First-principles data

compound; space group; method; V/N [Å³ per atom]
Ti2SeS; Imm2; PET-OMAD-S (machine-learned potential); 15.4